| crystal | symmetry | method | volume [Å³/atom] |
|---|---|---|---|
| ordered Hf0.2Zr0.8O2 | R-3m | DFT-PBE | 11.1 |